Computed values

DFT (r2SCAN) run on Cu2ThBa2S5 (space group C2/m), neutral sulfur antisite on the copper site (S(Cu)), 30-atom simulation cell finished: average outward displacement of the defect's nearest neighbors = 0.349 Å, maximum host-atom displacement = 0.719 Å
DFT (r2SCAN) run on TlHBr2, (100)-cut slab, approximately 7 Å thick, indexed in the unit cell of the ordered structure finished: conduction band minimum below the vacuum level = 3.10 eV
DFT-PBEsol run on antifluorite Mg2Ge, nickel substitutional on magnesium (Ni(Mg)), 1 of 32 replaced (remark: doubtful: the moment doesn't fit the electron count, so bands are partly filled on this k-mesh) finished: computed gap between the highest occupied and lowest unoccupied levels = 0.000 eV
DFT-PBEsol run on Ni2Pd (space group Immm), platinum substitutional on nickel (Pt(Ni)), doped with 5.56% platinum finished: DOS within ~0.4 eV of EF = 1.474 states/eV per atom, electron spin polarization in an energy window around EF = -61.78 %, total magnetization of the cell = 15.55 μ_B, maximum local spin moment = 0.772 μ_B
DFT (r2SCAN) run on SrBa7Ge4As8 (space group P1) finished: directionally averaged hole effective mass (harmonic mean) = 0.686 m_e, optical transition energy (median) = 3.261 eV, mixing energy relative to Ba2GeAs2 and Sr2GeAs2 in the P21/c structure = 2.991 meV per atom
SevenNet-l3i5 (machine-learned potential) run on Rb3CsBr4F4 (space group Amm2) finished: K0 = 16 GPa
DFT-PBEsol run on AlGaIn2As4 (space group Pm), oxygen substitutional on arsenic (O(As)) (next to 1 Ga and 3 In), 1 of 16 replaced finished: ΔE_sub = -1.39 eV
DFT (r2SCAN) run on MoTaN (space group R3m), (11-20) facet, thickness t = 4.4 Å finished: work function φ = 3.67 eV
HSE06+D3 run on BiSeBr (space group P3m1), sheet, 4 layers (remark: doubtful) finished: IP = 5.60 eV
DFT-PBEsol run on orthorhombic NiGe (space group Pnma), (110) surface, 4.3 Å film finished: work function φ = 4.84 eV
PBE0 run on KIBr6 (space group P-1), neutral Br vacancy (next to 1 I), 24-atom cell finished: computed max. energy gap near EF = 2.461 eV, computed gap between the highest occupied and lowest unoccupied levels = 2.461 eV, total magnetization of the cell = 1 μ_B, maximum local spin moment = 0.395 μ_B
DFT (LDA) run on Ga2Al3O8 (space group C2/m), (100) surface, 13.5 Å film finished: work function φ = 7.14 eV
rMS-RPBEl run on Sn4Ga6PdCuCa6 (space group P-62m) (remark: doubtful: it includes the strain energy of another functional's geometry) finished: formation energy from the elements = -0.50 eV/atom
DFT-PBEsol run on Ca3LaNi8 (space group R3m), neutral Ca vacancy (next to 1 Ca, 3 La and 12 Ni), 36-atom cell finished: DOS within ~0.4 eV of EF = 0.818 states/eV per atom
optPBE-vdW run on GaAlBN3 (space group Cc), neutral Al vacancy, 36-atom cell (remark: doubtful: the moment doesn't fit the electron count, so bands are partly filled on this k-mesh) finished: total magnetization of the cell = 1.953 μ_B, maximum local spin moment = 0.433 μ_B
DFT (LDA) run on PdSr2Ge2 (space group C2/m), (010) facet, thickness t = 8.8 Å finished: DOS within ~0.2 eV of EF = 0.447 states/eV per atom